Crystal; Symmetry; System; Method; Remark; Result
orthorhombic Sr3CaGe2; Ibam, No. 72; -; r²SCAN; -; "ε_∞ 12.0; ε_ionic 24.0; index of refraction (n) 3.47; optical birefringence 0.187; below-gap reflectance 0.305; high-frequency polarizability α_∞ 38.5 Å³ per formula unit"
tetragonal Ag2HgSiSe4; I-42m, No. 121; n-type conduction; r2SCAN with spin–orbit coupling; The undoped crystal's own electrons and holes change the coefficient by 10 μV/K or more up to 10¹⁸ per cm³ at 600 K and up to 10¹⁹ at 900 K, and the second set's often at heavier doping and lower temperature too. Those values hang on the gap, and on giving electrons and holes the same relaxation time. r2SCAN usually makes a gap too narrow. HSE06 gives these bands a gap of 0.94 eV; "Seebeck coefficient S at T = 900 K and doping concentration 1e+18 cm⁻³ -149 μV K⁻¹; Seebeck coefficient S at T = 900 K and doping concentration 1e+19 cm⁻³ -158 μV K⁻¹; Seebeck coefficient S at T = 900 K and doping concentration 1e+20 cm⁻³ -99 μV K⁻¹"
monoclinic ordered Bi2Se2.5S0.5; C2/m, No. 12; -; HSE06 with spin–orbit coupling; -; "Seebeck coefficient α (undoped, direction of maximum σ, T = 300 K) -105 μV K⁻¹; Seebeck coefficient α (undoped, direction of maximum σ, T = 600 K) -122 μV K⁻¹; Seebeck coefficient α (undoped, direction of maximum σ, T = 900 K) -124 μV K⁻¹; Seebeck coeff. (intrinsic, 2nd most conductive direction, 300 K) -48 μV K⁻¹; Seebeck coeff. (intrinsic, 2nd most conductive direction, 600 K) -85 μV K⁻¹; Seebeck coeff. (intrinsic, 2nd most conductive direction, 900 K) -112 μV K⁻¹"
spinel Y2CdSe4; -; T/K = 300; r2SCAN+rVV10; -; "lattice thermal conductivity 3.7 W/m·K; phonon thermal conductivity of the isotopically pure crystal 3.7 W/m·K; polycrystalline lattice thermal conductivity (100 nm grain size) 1.9 W/m·K; lattice thermal diffusivity 2.6 mm²/s; C_V 1.40 MJ/(m³ K); anharmonic phonon line width in % of frequency (heat-capacity-weighted average) 1.7"